{"compound": "Mg2Si", "space_group": "Pnma", "system": "(001) surface", "method": "r2SCAN", "surface formation energy [J/m2]": 0.81}
{"compound": "Zr4N3", "space_group": "C2/m", "system": "(101) surface", "method": "r2SCAN", "surface formation energy [J/m2]": 1.65}
{"compound": "TaGa2", "space_group": "Cmcm", "system": "(021) surface", "method": "r2SCAN", "surface formation energy [J/m2]": 1.82}
{"compound": "olivine-type Cd2GeO4 (1 2 1) surface", "space_group": "Pnma", "method": "r2SCAN", "surface formation energy [J/m2]": 0.99}
{"compound": "Sc3AlO6", "space_group": "R-3", "system": "(11-23) surface", "method": "r2SCAN", "surface formation energy [J/m2]": 1.54}
{"compound": "cubic ordered Mg0.25Cd0.75S (1 0 0) surface", "space_group": "P-43m", "method": "r2SCAN+rVV10", "surface formation energy [J/m2]": 0.77}
{"compound": "triclinic AgIn8(PF6)7F6 (1 0 0) surface", "space_group": "P1", "method": "r2SCAN", "remark": "may be polar", "surface formation energy [J/m2]": 0.16}
{"compound": "monoclinic Sr2ZnWO6 (1 0 -2) surface", "space_group": "P21/c", "method": "r2SCAN", "surface formation energy [J/m2]": 1.11}
{"compound": "hexagonal YHf2B6 (20-21) surface", "space_group": "P6/mmm", "method": "r2SCAN", "surface formation energy [J/m2]": 2.94}
{"compound": "hexagonal TaV2C (0001) surface", "space_group": "P63/mmc", "method": "r2SCAN", "surface formation energy [J/m2]": 2.61}
{"compound": "rhombohedral Ca2Mg2Al15 (01-15) surface", "space_group": "R-3m", "method": "r2SCAN", "surface formation energy [J/m2]": 0.81}
{"compound": "CsCl-type LaCd (2 1 1) surface", "method": "r2SCAN", "surface formation energy [J/m2]": 0.89}
{"compound": "tetragonal NaDyW2O8 (2 1 3) surface", "space_group": "I-4", "method": "r2SCAN", "surface formation energy [J/m2]": 0.79}
{"compound": "orthorhombic NdFeO3 (1 2 0) surface", "method": "r2SCAN+U+rVV10", "surface formation energy [J/m2]": 1.71}
{"compound": "triclinic Cd15Be8AuO24 (-1 3 1) surface", "space_group": "P1", "method": "r2SCAN", "remark": "may be polar", "surface formation energy [J/m2]": 0.92}
{"compound": "H-phase Ti2CS (10-11) surface", "method": "r2SCAN", "surface formation energy [J/m2]": 2.05}
{"compound": "scheelite SrWO4 (1 1 2) surface", "space_group": "I41/a", "method": "r2SCAN", "surface formation energy [J/m2]": 0.64}
{"compound": "MnFe2Sn3", "space_group": "Cmmm", "system": "(010) surface", "method": "r2SCAN", "surface formation energy [J/m2]": 1.03}
{"compound": "orthorhombic TiW3B4 (1 1 2) surface", "space_group": "Pmm2", "method": "r2SCAN", "surface formation energy [J/m2]": 3.12}
{"compound": "CaSn3O4", "space_group": "P-62c", "system": "(10-12) surface", "method": "r2SCAN", "remark": "perhaps lowered by a distortion", "surface formation energy [J/m2]": 0.41}
{"compound": "ZrTiAl", "space_group": "P63/mmc", "system": "(0001) surface", "method": "r2SCAN+rVV10", "surface formation energy [J/m2]": 2.19}
{"compound": "Ir32PdIn15B32", "space_group": "C2/m", "system": "(11-1) surface", "method": "r2SCAN", "surface formation energy [J/m2]": 1.51}
{"compound": "CuMg2InS4", "space_group": "Pmn21", "system": "(010) surface", "method": "r2SCAN", "surface formation energy [J/m2]": 0.56}
{"compound": "orthorhombic Ti3SiO (1 3 0) surface", "space_group": "Cmcm", "method": "r2SCAN+rVV10", "surface formation energy [J/m2]": 1.82}
{"compound": "monoclinic BaHf4N6 (1 0 0) surface", "space_group": "C2/m", "method": "r2SCAN", "remark": "may be polar", "surface formation energy [J/m2]": 1.89}
{"compound": "orthorhombic Ti2Be2Ga (0 6 1) surface", "space_group": "Cmmm", "method": "r2SCAN", "surface formation energy [J/m2]": 2.34}
{"compound": "cubic PbY16Zn7S32 (3 1 0) surface", "space_group": "P-43m", "method": "r2SCAN", "surface formation energy [J/m2]": 0.68}
{"compound": "chalcopyrite MgSiP2 (1 1 6) surface", "method": "r2SCAN", "surface formation energy [J/m2]": 1.05}
{"compound": "triclinic CaMg8Hg3S12 (1 1 -1) surface", "space_group": "P1", "method": "r2SCAN", "surface formation energy [J/m2]": 0.54}
{"compound": "orthorhombic NbNiAl (1 2 0) surface", "space_group": "Amm2", "method": "r2SCAN", "surface formation energy [J/m2]": 2.42}
{"compound": "Ce2ZrO6", "space_group": "P-3m1", "system": "(0001) surface", "method": "r2SCAN", "surface formation energy [J/m2]": 0.75}
{"compound": "TcSi", "space_group": "P213", "system": "(201) surface", "method": "r2SCAN", "surface formation energy [J/m2]": 2.53}